Calculated properties

| crystal | case | theory | remark | V 4s weight in the excess-electron MO of the relaxed anion [%] | V 3d weight in the excess-electron MO of the relaxed anion [%] | C 2p weight in the excess-electron MO of the relaxed anion [%] | weight of the relaxed anion's excess-electron orbital outside the span of the occupied free-atom shells [%] | rms radius of the anion orbital holding the extra electron after geometry relaxation [Å] |
|---|---|---|---|---|---|---|---|---|
| gaseous VCpF | name: (cyclopentadienyl)fluorovanadium | ωB97M-V//ωB97X-D3(BJ) | a ground state's spin is unsure; the ion is at best metastable | 38 | 33 | 5 | 21 | 2.6 |